At the r²SCAN on r²SCAN+rVV10 geometries level, a surface O atom (bonded to Si, and to Hf of the adsorbate; 0.4 Å below the adsorbate-free surface's top heavy atom; one of 2 alike) beside the adsorbed product of the step (O)2Hf(NEtMe)2* + H2O → (O)2Hf(NEtMe)(OH)* + HNEtMe (earlier: Hf(NEtMe)4 binds at O-H and loses NEtMe as HNEtMe, then the grafted group loses NEtMe as HNEtMe to another O-H) on amorphous SiO2 with 4.1 OH per nm² (coverage 0.69 per nm²) (remark: one small patch, and a learned potential made the glass; the surface is metastable, as it has a lower form; the product may have lower forms) shows a net Bader charge of the oxygen atom in the ground state of -1.47 e, a net Bader charge of the core-ionized oxygen atom, core-hole charge included of -0.83 e and an initial-state O 1s CLS range over like atoms (max − min) of 0.13 eV.